Computed values

[PBE+U] trigonal Ir2GdP2 (P3221): lattice constant a = 6.678 Å, lattice constant c = 7.119 Å
[WC] Co7Si4 (P-6m2), spins ferromagnetic (remark: doubtful: the average over energy may be far from the value at the Fermi level itself, and can even change the other way): density of states within about 0.4 eV of the Fermi level = 1.019 states/eV per atom
[DFT (PBEsol)] half-Heusler TaFeSb (F-43m), +0.5% biaxial strain in the (001) plane: hole mass (harmonic mean over directions) = 0.952 m_e, energy relative to the unstrained cell = 1.003 meV/atom, mean in-plane stress, positive in tension = 1.954 GPa
[PET-OMat-S (machine-learned potential)] In4PAs2Sb (Pmm2), +1.2% biaxial strain in the (001) plane: energy relative to the unstrained cell = 1.729 meV/atom, mean in-plane stress, positive in tension = 0.755 GPa
[DFT (r2SCAN)] hexagonal Au2Th (P6/mmm) (remark: without LO-TO splitting): top optical phonon = 143 cm⁻¹
[MS2] CsCl-type LiHg (Pm-3m): theoretical band gap = 0.00 eV
[MACE-MPA-0+D3(BJ) (machine-learned potential)] tetragonal SnHf2Ba3O9 (P4/mmm): volume = 14.5 Å³ per atom
[PBE+rVV10L] Te2MoO9 (Cmmm) (remark: doubtful: the gap is so narrow that the bands may be crossed or inverted): theoretical smallest direct gap = 1.167 eV
[DFT (PBEsol)] tetragonal MnKAs (P4/nmm): lattice constant a = 4.170 Å, lattice constant c = 8.022 Å, density = 4.023 g/cm³, mean distance to the nearest neighbour = 2.756 Å [lab value: a = 4.391, c = 7.791 Å (neutron powder diffraction)]
[DFT (r2SCAN)] monoclinic In3ScBi2N6 (C2): hole mass (harmonic mean over directions) = 0.313 m_e
[HSE06@PBE] ilmenite SnCdO3 (R-3), biaxially strained by +3% in the (10-10) plane: theoretical band gap = 2.48 eV [lab value: unstrained SnCdO3 (ilmenite, R-3): band gap = 3.07 eV]
[r²SCAN+rVV10] rhombohedral HfAl2CaO6 (R32): theoretical smallest direct gap = 4.565 eV
[DFT (PBE)] orthorhombic HfPd4Si (Pmmn): density = 11.07 g/cm³, mean distance to the nearest neighbour = 2.555 Å, lattice constant a = 4.481 Å, lattice constant b = 5.579 Å, lattice constant c = 7.584 Å, mean distance from the Hf site to its 11 nearest neighbours = 2.817 Å
[PET-OMAD-S (machine-learned potential)] rutile-type CaBr2 (remark: without LO-TO splitting): top optical phonon = 205 cm⁻¹
[PBEsol+D3] trigonal Se (P3121): bulk modulus = 40 GPa [lab value: Se (phase not stated): bulk modulus = 9.1 GPa (298 K, isothermal)]
[PET-MAD-S 1.6 (machine-learned potential)] Nb4C3Si MAX phase: volume = 12.6 Å³ per atom